Calculated properties

IrCu₃ in P6₃/mmc by r²SCAN => e-ph resistivity at room temperature (I ∥ ab) 17.78 micro-ohm cm, phonon-limited resistivity along the c axis at room temperature 19.63 micro-ohm cm, dimensionless electron–phonon coupling λel-ph 0.268, 300 K electron mean free path 5.858 nm
La₄Pd₂Zn₂BC in I4/mmm, uniaxial strain ∥ [100]: +2.4% by PET-MAD-S 1.6 (machine-learned potential) => lowest q = 0 optical phonon frequency ν_opt (minus sign if imaginary) 29.39 cm^-1
CdZn₄S₄Se in Imm2 by r²SCAN => hole conductivity effective mass (directional harmonic mean) 0.421 m₀
SOCl₂ in P2₁/m, at p = 2 GPa by HSE06+D3(BJ) => lowest q = 0 optical phonon frequency ν_opt (minus sign if imaginary) 54.27 cm^-1
NbPt in Amm2 by PBEsol+SOC => average DOS within approximately ±0.2 eV of the Fermi level 0.980 states/eV per atom
TeS₂ in R3̄m, -2% biaxial strain parallel to (0001) by LDA => strain energy per atom 6.925 meV per atom, avg. in-plane stress (+ = tension) -2.438 GPa
WRuCoPt in Pmmm, on the lattice of WRuCoNi by MS-B86bl => average DOS within approximately ±0.2 eV of the Fermi level 0.524 states/eV per atom, average Fermi velocity 4.030 10⁵ m/s, degree of spin polarisation around EF 13.09 %, maximum spin magnetic moment on a single atom 0.844 μB
MnCo₂CuN in P4/mmm by optPBE-vdW => calculated electronic band gap 0.00 eV